La3Ir3Ga2 (Cmcm) was studied in DFT (PBEsol), where its density of states N(E) averaged over approximately E<sub>F</sub> ± 0.4 eV equals 0.660 states/eV per atom, its G<sub>H</sub> equals 25.05 GPa, its polycrystalline Young's modulus (Hill) equals 69.00 GPa, its Poisson's ratio ν<sub>H</sub> in the Hill approximation equals 0.377, its polycrystalline P-wave velocity equals 3.412 km s⁻¹ and its transverse elastic wave velocity in the polycrystal equals 1.514 km s⁻¹. A neutral La vacancy in La2PtAu3Al4 (P-4m2) (30-atom cell, from the pure elements) was studied in r2SCAN meta-GGA, where its formation energy equals 4.17 eV. UNi<sub>2</sub>P<sub>2</sub> (100) (I4/mmm, #139) (3.7 Å film) was studied in DFT-LDA, where its work function φ equals 4.81 eV. A neutral Mn-on-Fe antisite (site 4 of 4) in MnFe9Co2 (P4/mmm) (24-atom cell, from the pure elements) was studied in DFT (PBEsol), where its formation energy equals 0.16 eV.